Computed values

adsorbate-free Ru(0001), Ti atom (bonded to 4 I, and to Ru of the surface) of intact adsorbed TiI4, adsorbed at an areal density of 0.99/nm² | r2SCAN ΔSCF on r2SCAN+rVV10 geometries (remark: not checked against measurements; partly dissociated, with a bond stretched by over 18%; at best metastable, as a reacted form is lower; less sure for a transition metal in a compound) | core-level Ti 2p3/2 binding-energy shift (relative to Ti bonded to 4 I in gaseous titanium tetraiodide, after adding the adsorbate-free surface's work function): -3.79 eV | initial-state part of the Ti 2p3/2 shift (relative to Ti bonded to 4 I in gaseous titanium tetraiodide, after adding the adsorbate-free surface's work function): -1.12 eV | final-state (screening) part of the Ti 2p3/2 shift (relative to Ti bonded to 4 I in gaseous titanium tetraiodide, after adding the adsorbate-free surface's work function): -2.67 eV
a-HfO2, initially bare, with O swapped for 2 Cl at 2.5 nm⁻², recoil ejection of HfCl4 from the surface, HfCl4 (bridging ligands included) given a 12.88 eV kick normal to and out of the surface, 2 Hf-O and 4 Cl-Hf bonds to the surface, Hf lying 2.38 Å below the top atom, 1.19 nm² lateral cell, 0 K, one MD run | r2SCAN molecular dynamics (remark: may be off, as the trajectory didn't conserve energy well; a learned potential made the glass) | restoring force on HfCl4 at 20.04 fs: 7.10 eV/Å | restoring force on HfCl4 at 41.04 fs: 7.07 eV/Å | restoring force on HfCl4 at 71.04 fs: 3.95 eV/Å | restoring force on HfCl4 at 107.04 fs: 2.66 eV/Å | restoring force on HfCl4 at 155.04 fs: 1.44 eV/Å | restoring force on HfCl4 at 215.04 fs: 0.49 eV/Å
initial complex formed between RuCl4 and H2O in the gas phase before the oxidative-addition step that yields RuH(OH)Cl4, in the singlet electronic state | ωB97X-D3(BJ) | O–H distance (bond broken in the reaction): 0.97 angstrom | MBO(O–H) for the bond broken during the reaction: 0.95 | distance between the Ru and O atoms that become bonded in the reaction: 2.23 angstrom | Mayer bond order of the Ru–O bond formed in the reaction: 0.36 | distance between the Ru and H atoms that become bonded in the reaction: 2.67 angstrom | Mayer bond order of the Ru–H bond formed in the reaction: 0.00
InP (F-43m), cleavage through a sheet of interstitial H in the (110) plane, H at 2.03 atoms per nm² = 1 per 2 primitive cells of the plane, no net charge, cut between atomic planes spaced 2.09 Å, In+P on both sides, relaxed cleaved surface carrying H | r²SCAN (remark: may be a surface state) | ionisation potential of the surface with H (vacuum level minus highest occupied level): 4.36 eV